Calculated properties

When SiH(NMe2)3 adsorbed on hydroxylated hexagonal La2O3(0001), with 10.0 OH per nm² (not dissociated, surface concentration 0.83E14 cm-2) is calculated with r²SCAN+rVV10 (remark: one of several forms of this termination; the surface is metastable, as it has a lower form), the length of the shortest adsorbate-to-surface H-La bond is 2.40 angstrom, the length of the shortest adsorbate-to-surface Si-O bond is 1.74 angstrom, the shortest H-bond distance r(H···N), surface O-H donor is 1.99 angstrom, the largest change in Si–N bond distance upon adsorption is 0.085 angstrom and the largest change in Si–H bond distance upon adsorption is 0.078 angstrom.